Calculated properties

At the DFT-PBEsol level, In3NP2 in P3m1 shows a formation energy of 0.0 eV/atom. In experiments on FeSe (P4/nmm), the formation enthalpy is -69 kJ/mol, or -0.358 eV/atom (298 K). According to PET-OMat-S (machine-learned potential), FeSe in P4/nmm (remark: doubtful: it includes the strain energy of another functional's geometry) has a formation energy of -0.3 eV/atom. According to DFT-PBE, ordered In0.4Ga0.6N in C2 (remark: doubtful: it includes the strain energy of another functional's geometry) has a formation energy of -0.1 eV/atom. At the PET-OMat-S+D3(BJ) (machine-learned potential) level, a 2D form of CdCl2-type MgCl2 (1 layer) shows a formation energy of -2.1 eV/atom.